formula; symmetry; method; intrinsic resistivity at 300 K [μΩ cm]
Cu2Li; I4/mmm, #139; DFT-PBEsol; 3.9